Calculated properties

crystal; space group; system; theory; remark; result
aqueous ligand substitution [Si(OH)4] + C4H6O6 → [Si(C4H5O6)(OH)3] + H2O; -; ligand, in any protonation state: L-tartrate; PBE0-D3(BJ)/SMD//B3LYP-D4 with 12 explicit outer waters; not checked against measurements, and ωB97M-V/SMD's mean absolute error on binding constants is 1.8 log units; common logarithm of the reaction equilibrium constant at 25 °C -0.1
amorphous SiO2 with 4.1 OH per nm²; -; "bis(ethylbenzene)molybdenum adsorbed on a full inhibitor layer of (dimethylamino)trimethylsilane (bound by SiMe3(NMe2) + H* → SiC3H9* + C2H7N; 2.8 per nm²), less one molecule per cell,, 1.45 nm² cell, gas at 10 Pa"; transition-state theory on optB88-vdW//r2SCAN+rVV10; "not checked against measurements; one patch of a glass that a learned potential made; the slab has a lower form; with estimated vibrations"; log10(equilibrium coverage) of the molecularly adsorbed species at 250 °C, as a fraction of sites and with reactions neglected -4.2
TiAl; P4/mmm; free-standing 0.7 nm thick (110) film, indices of the four-atom cell, 5 atomic layers, both faces Al-terminated; RPBE on rescaled r2SCAN geometries; not checked against measurements; "formation energy per atom relative to the bulk compound at 0 K (chemical potential of excess atoms taken from aluminum metal) 0.340 eV atom⁻¹; 0 K surface excess energy per nominal area with a metallic Al reservoir for off-stoichiometric atoms 1.17 J/m^2"
clean (110) facet of Mo; -; "tetrakis(dimethylamido)hafnium adsorbed on a full inhibitor layer of 3-hexyne (bound by hexyne → C6H9* + ½ H2; 3.3 per nm²), less one molecule per cell,, 1.54 nm² cell"; optB88-vdW//r2SCAN+rVV10; not checked against measurements; molecular ΔE_ads (negative for binding) -1.04 eV
reaction Pt(CH3)3Cp(g) + 1/3 Si3H8(g) → PtSi(s) + CpH(g) + 3/2 C2H4(g) + 7/3 H2(g); -; -; RPBE//rev-vdW-DF2; this method missed its lab check, putting depositions too far uphill; "ΔE_el for the reaction -1.30 eV; reaction free energy at 200 °C with each gas at 1 bar -3.59 eV; reaction free energy at 300 °C with each gas at 1 bar -4.00 eV; reaction free energy at 400 °C with each gas at 1 bar -4.41 eV"
amorphous HfO2 with 6.7 OH per nm²; -; "reaction Ru(tmm)(CO)3 → Ru(tmm)(CO)2* + CO (Ru(tmm)(CO)3 = tricarbonyl(trimethylenemethane)ruthenium) at a full inhibitor layer of bis(dimethylamino)dimethylsilane (bound by SiMe2(NMe2)2 + H* → SiC4H12N* + C2H7N; 1.7 per nm²), 1.19 nm² cell, gas at 10 Pa"; transition-state theory on r2SCAN+rVV10; "not checked against measurements; one patch of a glass that a learned potential made; with estimated vibrations"; "E_a(from adsorbed state, 250 °C) in the Arrhenius rate law 2.00 eV; log10 of the frequency factor for reaction of the adsorbed molecule in s⁻¹ at 250 °C 13.2; log10(k/s⁻¹) from the adsorbed state at 250 °C -6.0; base-10 logarithm of the reverse rate coefficient in s⁻¹ at 250 °C 11.5; −k_B d ln k_des/d(1/T) of the gaseous product at 250 °C 0.14 eV; log10(ν_des / s⁻¹) of the gaseous product at 250 °C 13.9"
F-terminated Si(100)-(2×1), one F per dimer atom; -; etch step (*Si)2(*SiF)Si• + ClF3(g) → (*Si)2(*SiF)SiF + ClF2(g) (the dangling bond taking F from ClF3), 1.18 nm² cell; rev-vdW-DF2//r2SCAN+rVV10; "not checked against measurements; a structure isn't fully relaxed; its electronic state is in doubt; other bonds change too"; reaction energy of the product desorption step 1.93 eV
a C dangling bond (backed by three C, a C on a Si site of the top layer) near the interface of SiO2 on the polar faces of 4H-SiC (model 4); -; 0.9 Å into the 4H-SiC from interface 1, the Si face, (0001), of 4H-SiC against SiO2, total charge -1, reaction: C-H + H in a bond of the channel → bare C + H2; HISS; "one path at one site in one model; the bonds that change differ from those named; the same calculation in HSE06 missed its lab check"; "energy of the initial state relative to the neutral dangling bond alone, H2 in the gas and an electron at the conduction edge of 4H-SiC -1.12 eV; energy of the transition state relative to the neutral dangling bond alone, H2 in the gas and an electron at the conduction edge of 4H-SiC 0.85 eV; energy of the final state relative to the neutral dangling bond alone, H2 in the gas and an electron at the conduction edge of 4H-SiC 0.38 eV"
monoclinic InGaZnO4; P2/m; missing O atom adjacent to a missing O atom, with its cations ordered, on the O site with 1 Ga + 3 In neighbours at a mean 2.15 Å and the O site with 1 Ga + 3 In neighbours at a mean 2.15 Å, net spin 1 μB at charge +3 and 0 μB at charge +2; DD-r2SCAN; "one charge is never the lowest (negative U); such barriers missed their lab check, and real ones can be far lower"; "Marcus electron-capture barrier, q = +3 0.23 eV; classical hole capture barrier at charge +2 from the configuration coordinate diagram 0.23 eV; Marcus activation energy for hole capture by the defect in charge state +2 0.24 eV"
the gas-phase reaction ZrCpMe3 → ZrCpMe2 + Me; -; -; a collision-limit estimate on ωB97M(2)//PBE0-D3(BJ); not checked against measurements; "log10 k_∞ (s⁻¹), upper bound, 200 °C -15.5; log10 k_∞ (s⁻¹), upper bound, 300 °C -9.7; log10 k_∞ (s⁻¹), upper bound, 400 °C -5.6"
WOF4* + H* → WOF3* + HF* on W(110); -; -; rev-vdW-DF2; "the saddle is only one stage's, and another may be higher; a lower path, on which other bonds change too, may exist; DFT didn't follow the whole path"; "length of the breaking W-F bond in the transition state 2.18 Å; F–H distance in the transition state, forming bond 1.16 Å; TS imaginary mode frequency with a frozen slab (absolute value) 792 cm^-1; q_Bader(ads) at the TS -1.72 e; ZPE correction to E_a,fwd -0.08 eV"
Al adatom on Al/Cu-terminated D513 Cu2Al3(10-10); -; ideal cut, lowest-energy termination; DFT (PBEsol); "not checked against measurements; this ideal face wouldn't be stable in equilibrium"; E_form^eff (T = 300 °C, vs. bulk crystal at exact stoichiometry) -0.15 eV
aqueous F⁻ attack on cluster-modeled low-k organosilicate (SiF3-CH3) with Si-C bond rupture; -; 1 further explicit water, etchant at 1 mol/L, associative path; B3LYP-D4/C-PCM; "this method missed its lab check; with so few waters the separated reactants lie too high, so the etchant seems too reactive"; Gibbs free energy increase at 25 °C between the two points that define the ωB97M-V barrier 146.7 kJ/mol
reaction Rh(acac)(CO)2(g) + 3 N2O(g) → Rh(s) + 7 CO(g) + 7/2 H2(g) + 3 N2(g); -; acac: acetylacetonate; optB88-vdW//rev-vdW-DF2; this method missed its lab check, putting depositions too far uphill; "ΔE_el for the reaction 0.83 eV; reaction free energy at 200 °C with each gas at 1 bar -6.94 eV; reaction free energy at 300 °C with each gas at 1 bar -8.30 eV; reaction free energy at 400 °C with each gas at 1 bar -9.67 eV"
the gas-phase dissociation ZrCl2(NEtMe)⁺ (rearranged) → ZrCl2⁺ + NEtMe; -; -; ωB97M-V//ωB97X-D3(BJ); not checked against measurements; fragmentation energy at 0 K 4.69 eV
amorphous multicomponent oxide with In, Ga and Zn cations in a mole ratio of 1:1:4; -; "O atom (bonded to 1 Ga and 3 Zn; 3.56 Å from the defect) at an O vacancy (charge +2; the missing O was bonded to 1 Ga and 3 Zn; nearest metals Zn at 1.8 Å, Zn at 2.3 Å, Zn at 2.3 Å, Ga at 2.3 Å and Ga at 3.2 Å)"; LAK on r2SCAN geometries; "such values missed their lab check; a learned potential made the glass; includes a lasting rearrangement of the glass"; ¹⁷O quadrupolar coupling constant C_Q -3.60 MHz
gas-phase reaction AlMe2(OEt) → AlMe2 + OEt; -; -; a collision-limit estimate on ωB97M(2)//PBE0-D3(BJ); not checked against measurements; "log10 k_∞ (s⁻¹), upper bound, 200 °C -35.2; log10 k_∞ (s⁻¹), upper bound, 300 °C -25.7; log10 k_∞ (s⁻¹), upper bound, 400 °C -19.0"
an isolated pair of neutral Al and Mn atoms; -; lowest electronic state found, head-on collision, by centre-of-mass energy; scalar-relativistic Hartree-Fock; not checked against measurements; "minimum interatomic separation R_min in a collision at 3 eV 1.933 Å; minimum interatomic separation R_min in a collision at 10 eV 1.530 Å; minimum interatomic separation R_min in a collision at 30 eV 1.200 Å; minimum interatomic separation R_min in a collision at 100 eV 0.911 Å; minimum interatomic separation R_min in a collision at 300 eV 0.664 Å; minimum interatomic separation R_min in a collision at 1000 eV 0.436 Å"
overall reaction WF6(g) + (7/6) Si3H8(g) = WSi2(s) + (3/2) SiF4(g) + (14/3) H2(g); -; -; optB88-vdW//rev-vdW-DF2; this method missed its lab check, putting depositions too far uphill; "ΔE_el for the reaction -5.96 eV; reaction free energy at 200 °C with each gas at 1 bar -7.91 eV; reaction free energy at 300 °C with each gas at 1 bar -8.27 eV; reaction free energy at 400 °C with each gas at 1 bar -8.65 eV"
amorphous Si2N2O; -; one Ar atom, at one cell's lowest site, centred 2.65 Å from the nearest atom of the undisturbed glass, closest contact Ar to N 2.79 Å, at rest; r2SCAN+rVV10; "a learned potential made the glass; bonds of the glass change; counted from a lower form of the glass"; "highest harmonic vibrational wavenumber of the guest in the rigid glass 180 cm^-1; guest harm. vib. freq. (2nd highest, glass fixed) 140 cm^-1; 3rd largest harmonic wavenumber of the guest species with the host immobilized 90 cm^-1"
C6H6/Ru(10-15); -; 1.69 nm² cell; rev-vdW-DF2; -; "work function at a coverage of 0.6 per nm² 4.45 eV; q_Bader per adsorbate (average, 0.6 nm⁻²) -0.31 e; work function at a coverage of 1.2 per nm² 4.11 eV; q_Bader per adsorbate (average, 1.2 nm⁻²) -0.36 e; work function at a coverage of 1.8 per nm² 3.87 eV; q_Bader per adsorbate (average, 1.8 nm⁻²) -0.38 e"
aqueous cleavage of the Si-O bond of Si(CH3)2-O in the ring Si(CH3)2O(SiH2O)2 (a cluster model of a low-k organosilicate) by OH⁻; -; 3 further explicit waters, etchant at 1 mol/L, associative path; PBE0-D3(BJ)/SMD//B3LYP-D4; this method missed its lab check; "relative Gibbs energy of the pre-reactive complex (25 °C, separated reactants as zero) 36.5 kJ/mol; activation free energy from the separated reactants to the first transition state (Si–O bond formation) at 25 °C 64.7 kJ/mol; Gibbs free energy change for forming the intermediate adduct from the separated reactants at 25 °C 49.4 kJ/mol; ΔG(isolated reactants → transition state 2) for cleavage of the Si–O bond at 25 °C 53.6 kJ/mol; ΔG(separated reactants → product complex) at 25 °C -20.8 kJ/mol"
4H-SiC; -; Ti at the Si position adjacent to a missing C atom, on the hexagonal site of C and the quasi-cubic site of Si, net spin 1 μB at charge +1 and 0 μB at charge 0; HISS; "the spin is unsure; a lower electronic state was found; such values missed their lab check"; "emission FWHM at 0 K for electron capture in charge state +1 0.42 eV; PL FWHM (0 K, hole capture, initial charge 0) 0.40 eV"
transition state of the gas-phase reaction RuO4 + SiH3OH → RuO3(OSiH3)(OH); -; "singlet path; second reactant: a molecular model of a lone silanol, in its smallest model; surface modeled: silica"; ωB97X-D3(BJ); -; "d(H–O) of the breaking bond 1.32 Å; Mayer bond order of the breaking H–O bond 0.31; incipient Ru–O bond distance 2.18 Å; forming-bond Ru-O Mayer BO 0.54; incipient H–O bond distance 1.12 Å; forming-bond H-O Mayer BO 0.62"
α-Si3N4; -; Li at the Si position, on the 6c site with 4 N neighbours at a mean 1.74 Å, with the pure elements as reservoirs; rev-vdW-DF2 with HSE06 band edges; "an unsure finite-size correction; not checked against measurements"; "defect formation energy at mid-gap 3.71 eV; most stable charge state with the Fermi level at midgap -3 e"
the reactant complex of the gas-phase protolysis AlCl3 + HI → AlCl2I + HCl; -; singlet; ωB97X-D3(BJ); -; "ΔS(298 K, 1 bar) relative to separated reactants -115.6 J/(mol K); total Hirshfeld charge of the reactant 1 fragment -0.31 e"
gas-phase reaction Hf(NEt2)4 + NH3 → Hf(NH2)(NEt2)3 + HNEt2; -; -; transition-state theory on r2SCAN-D4//PBE0-D3(BJ); "not checked against measurements; the barrier from the reactants' complex may be much higher"; "common logarithm of the pseudo-unimolecular rate constant in s⁻¹ at 200 °C with the co-reactant at 100 Pa 0.2; common logarithm of the pseudo-unimolecular rate constant in s⁻¹ at 300 °C with the co-reactant at 100 Pa 0.5; common logarithm of the pseudo-unimolecular rate constant in s⁻¹ at 400 °C with the co-reactant at 100 Pa 0.8"
YMo6Se8; R-3; r2SCAN structure; r2SCAN + Boltzmann transport with a constant mean free path; "this method missed its lab check; the mean Hall coefficient's sign depends on the scattering that is assumed; the bands' parts of the mean Hall coefficient nearly cancel, so unequal scattering could change even its sign; so anisotropic that a polycrystal's value can lie far from the mean"; "normal Hall coefficient at 295 K (low field along a, negative for n-type conduction) 10.1 ×10⁻¹⁰ m³/C; low-field ordinary R_H (295 K, H ∥ c) -21.4 ×10⁻¹⁰ m³/C; low-field ordinary Hall constant at 295 K, averaged over field directions (positive if hole-like) -0.373 ×10⁻¹⁰ m³/C"
(Zn, Zr)-codoped w-AlN with Zn on 12.5% and Zr on 12.5% of cation sites; -; stress-free, one quasi-random Al36Zn6Zr6N48 cell; r2SCAN meta-GGA; the same calculation in r2SCAN+rVV10 missed its lab check; kt² 11.3 %
gaseous NbS⁻; -; triplet, anion of: niobium monosulfide; ωB97M-V//ωB97X-D3(BJ); "the singlet is spin-contaminated, so the true gap is probably about twice this; a ground state's spin is unsure; spin-contaminated"; electronic energy difference (singlet minus triplet) 0.46 eV
bare NiO(100); -; reaction Ni* + BCl3(g) → [1 B in Ni's place, with 1 Cl adsorbed]* + NiCl2(g) at a top Ni atom (originally bonded to 5 O), 1.38 nm² cell; rev-vdW-DF2//r2SCAN+rVV10; not checked against measurements; reaction energy ΔE of the surface conversion -0.28 eV
one Na atom on free-standing pristine monolayer h-BN, at 4% biaxial tension; -; where it lands; r2SCAN+rVV10; this method missed its lab check; distance from the sheet's mid-plane 3.57 Å